Y2ScAlN4 [R3m] by DFT-PBEsol => ΔHf -1.66 eV atom⁻¹